Computed values

When defect complex of an oxygen vacancy and an added sulfur atom near the a-HfO$_2$/a-In$_2$O$_3$ heterointerface (in the amorphous In$_2$O$_3$, 2.4 Å away from interface 1) is calculated with HSE06 hybrid DFT (remark: one site in one model; one charge is only metastable; the glass itself may hold the carrier; the passivant doesn't stay bonded at the defect; a nearby site is lower; a lower state of another sort isn't counted; includes a wider rearrangement of the stack; this method missed its lab check), the transition level above valence band of amorphous In2O3 (+6/+5) is 2.89 eV and the transition level above valence band of amorphous In2O3 (+6/+4) is 2.12 eV.